Simulation summary

Rb2AgBiCl6 (I4/m) | r2SCAN+D3(BJ)-ATM | electron band mass: 0.53 m_0
NbCo2Al3 (P4/mmm) | GGA-PBEsol | C$_{33}$: 250.2 GPa | C$_{44}$: 139.2 GPa | Hill-averaged Poisson ratio: 0.258 | aggregate compressional wave velocity V$_P$: 7.079 km s⁻¹ | isotropic aggregate V$_S$: 4.044 km s⁻¹ | θ$_D$^el: 570.2 K
(001) PtBiS surface (P2$_1$3, cubic), 12.6 Å film | HSE (remark: doubtful) | E$_{vac}$ − E$_{CBM}$: 4.60 eV
NiAs-type IrSn (P63/mmc), (110) surface, 10.4 Å film | HSE | work function: 4.39 eV